When a neutral Ni vacancy (4-fold site) in PtNi5Se8 in I-4m2 (28-atom cell) is calculated with SG4, the electronic density of states near the Fermi level (within about 0.4 eV) is 0.577 states/eV per atom. When P substituting for N (next to 1 Cr) in CrZr2LaN4 in No. 11 (1/16 substitution) is calculated with r2SCAN meta-GGA, the electronic density of states near the Fermi level (within about 0.4 eV) is 0.415 states/eV per atom, the spin polarisation of the electronic states near the Fermi level is -1.88 %, the cell spin magnetic moment is 8.006 Bohr magnetons and the maximum spin magnetic moment on a single atom is 1.909 Bohr magnetons. When Pd substituting for Ni (site 1 of 5) in ZnNi12Cr3 in No. 123 (x_Pd = 8.33%) is calculated with r²SCAN+rVV10, the electronic density of states near the Fermi level (within about 0.4 eV) is 1.080 states/eV per atom, the spin polarisation of the electronic states near the Fermi level is 29.68 %, the cell spin magnetic moment is 8.178 Bohr magnetons and the maximum spin magnetic moment on a single atom is 3.022 Bohr magnetons. When Ti substituting for Sc (next to 6 S) in ordered ScSe0.25S0.75 in No. 221 (1/16 substitution) is calculated with GGA-PBEsol, the electronic density of states near the Fermi level (within about 0.4 eV) is 0.594 states/eV per atom. When vanadium substituting for In in A15 InNb3 (x_V = 12.5%) is calculated with GGA-PBEsol, the electronic density of states near the Fermi level (within about 0.4 eV) is 1.184 states/eV per atom. We ran TM on TaCs2Br4I2 in No. 139 and found that its electronic density of states near the Fermi level (within about 0.4 eV) is 0.750 states/eV per atom. When a neutral C interstitial in Ca4HfNb3N8 in R-3m (32-atom cell) is calculated with GGA-PBEsol, the electronic density of states near the Fermi level (within about 0.4 eV) is 0.237 states/eV per atom. We ran GGA-PBEsol on SnZnCoO4 in No. 74 and found that its electronic density of states near the Fermi level (within about 0.4 eV) is 0.463 states/eV per atom, its spin polarisation of the electronic states near the Fermi level is -83.16 % and its maximum spin magnetic moment on a single atom is 2.531 Bohr magnetons. When the neutral Ti vacancy (site 2 of 2) in Al2GaNiRh2Ti3 in No. 38 (27 atoms per supercell) is calculated with r²SCAN+rVV10, the electronic density of states near the Fermi level (within about 0.4 eV) is 0.597 states/eV per atom. When a neutral Fe vacancy in TiFePt2 in P4/mmm (32-atom cell) is calculated with GGA-PBEsol, the electronic density of states near the Fermi level (within about 0.4 eV) is 0.562 states/eV per atom, the spin polarisation of the electronic states near the Fermi level is -64.26 %, the cell spin magnetic moment is 12.78 Bohr magnetons and the maximum spin magnetic moment on a single atom is 2.405 Bohr magnetons. We ran r2SCAN meta-GGA on a neutral vanadium antisite on the W site (site 3 of 3) in W3V2CN4 in No. 156 (40 atoms per supercell) (remark: doubtful: the average over energy may be far from the value at the Fermi level itself, and can even change the other way) and found that its electronic density of states near the Fermi level (within about 0.4 eV) is 0.376 states/eV per atom. When UK2Br6 in No. 225 is calculated with GGA-PBEsol (remark: doubtful), the electronic density of states near the Fermi level (within about 0.4 eV) is 0.828 states/eV per atom and the spin polarisation of the electronic states near the Fermi level is 99.74 %.